Simulation summary

SiMeCl3 adsorbed on α-quartz SiO2(0001) with 9.7 geminal silanols per nm², coverage 0.70 per nm², intact
functional: RPBE-D3//r²SCAN+rVV10
remark: the same calculation in r2SCAN+rVV10 missed its lab check
adsorption energy, defined as E(adsorbate/surface) − E(surface) − E(free adsorbate): -0.33 eV

cyclohexene adsorbed on hydroxylated α-Al2O3(0001), with 15.3 bridging OH per nm², coverage 0.73 per nm², intact
functional: RPBE-D3//r²SCAN+rVV10
remark: not checked against measurements
adsorption energy, defined as E(adsorbate/surface) − E(surface) − E(free adsorbate): -0.63 eV

H2O2 adsorbed on the clean m-HfO2(-111) surface, adsorbed without dissociation, 0.76/nm²
functional: rev-vdW-DF2//r²SCAN+rVV10
remark: at best metastable, as a reacted form is lower in r2SCAN+rVV10
adsorption energy, defined as E(adsorbate/surface) − E(surface) − E(free adsorbate): -1.39 eV

chd adsorbed on Rh(111) precovered with 1.9 acac per nm², 1.57 nm² cell, acac: acetylacetonate, chd: 1,3-cyclohexadiene
functional: rev-vdW-DF2
remark: this method missed its lab check on clean surfaces
energy of adsorption (negative = exothermic): -2.04 eV

Mo(CO)6 on unpassivated amorphous InGaZnO4, adsorbed without dissociation, 0.86/nm²
functional: HSE06-D3//r²SCAN+rVV10
remark: not checked against measurements; one small patch, and a learned potential made the glass
adsorption energy, defined as E(adsorbate/surface) − E(surface) − E(free adsorbate): -1.10 eV

SiPh(OMe)3 adsorbed on Mo(110), with half a layer of O in threefold hollows (2×1), coverage 0.55 per nm², intact
functional: rev-vdW-DF2
remark: not checked against measurements
adsorption energy, defined as E(adsorbate/surface) − E(surface) − E(free adsorbate): -1.42 eV

CF4 on NH-covered TiN(111) (θ = 1 ML NH, next-layer N sites), adsorbed without dissociation, 1.08/nm²
functional: vdW-DF2
remark: not checked against measurements; an idealized termination
adsorption energy, defined as E(adsorbate/surface) − E(surface) − E(free adsorbate): -0.19 eV

HCl on Al/Ni-terminated NiAl(110) with 8.5 preadsorbed O atoms/nm², periodic surface cell of 0.94 square nanometres
functional: RPBE//rev-vdW-DF2
remark: the same calculation in rev-vdW-DF2 missed its lab check on clean surfaces
energy of adsorption (negative = exothermic): 0.10 eV
adsorption energy relative to that on the clean surface (positive = destabilized): 0.10 eV

C2H6 on Si(100)-(2×1) where every dimer carries one OH on one atom and one H on the other, the OH always on the same side of the row, adsorbed without dissociation, 0.85/nm²
functional: HSE06-D3//r²SCAN+rVV10
remark: not checked against measurements
adsorption energy, defined as E(adsorbate/surface) − E(surface) − E(free adsorbate): -0.22 eV

atomic O adsorbed on bare Cu(100), coverage 0.99 per nm²
functional: RPA@PBEsol//r²SCAN+rVV10
adsorption energy, defined as E(adsorbate/surface) − E(surface) − E(free adsorbate): -4.64 eV

Cl adsorbed on the clean m-ZrO2(-111) surface, adsorbate surface density 0.75 × 10¹⁸ m⁻²
functional: RPBE-D3//r²SCAN+rVV10
remark: not checked against measurements
adsorption energy, defined as E(adsorbate/surface) − E(surface) − E(free adsorbate): -1.24 eV
adsorption energy per half Cl2 molecule consumed, free Cl2 as reference: 0.05 eV

Al(acac)(CH3)2 on the Al/Ir-terminated IrAl(110) surface, acac: acetylacetonate
functional: optB88-vdW//rev-vdW-DF2
remark: the same calculation in rev-vdW-DF2 missed its lab check; a bond is so stretched that an adsorbate may be little more than its pieces
energy of adsorption (negative = exothermic): -1.79 eV
E_form using solid Al and CH4, H2O and H2 gases as references: 2.52 eV